First-principles data

1. SrO2 (space group Cmcm), +2% biaxial strain in the (001) plane: r²SCAN lowest zone-center optical phonon frequency (negative if imaginary) 99.23 cm⁻¹, average ε$_{∞}$ 2.618, isotropically averaged refractive index n(λ → ∞) 1.618
2. NiAu (space group P4/nmm, tetragonal), at 2 gigapascals: LDA net magnetic moment μ 0.2 μB per atom
3. Ta$_{4}$Ni$_{5}$Ir$_{3}$ (space group C2/m, monoclinic): GGA-PBEsol bulk modulus 261 GPa
4. B19 WIr, +1.5% isotropic strain within the (100) plane: r²SCAN maximum distance from Ir to its first-shell neighbors 2.852 Å, strain perpendicular to the (100) plane -0.956 %